DFT results

According to PBEsol+DMFT, Lu replacing Mo (Lu_Mo) in AlB2-type molybdenum diboride (25% Lu) has a maximum long-time d-shell magnetic moment in the paramagnetic phase of 0.192 Bohr magnetons and an instantaneous d-shell moment (maximum over sites) of 1.743 Bohr magnetons.
According to PBEsol+DMFT, VCo7 (Fm-3m) has a maximum long-time d-shell magnetic moment in the paramagnetic phase of 0.730 Bohr magnetons and an instantaneous d-shell moment (maximum over sites) of 1.895 Bohr magnetons.